| crystal | functional | remark | diffusion barrier of the Cu_IrV_Ir pair along [11̄0] [eV] | diffusion barrier of the Cu_IrV_Ir pair along [114̄] [eV] | migration energy of the Cu interstitial or interstitialcy along [11̄0] [eV] | migration energy of the Cu interstitial or interstitialcy along [114̄] [eV] |
|---|---|---|---|---|---|---|
| diffusion of Cu along the Σ9 (221)[11̄0] symmetric tilt grain boundary of fcc Ir | r²SCAN | this method missed its lab check | 1.45 | 1.69 | 1.19 | 3.18 |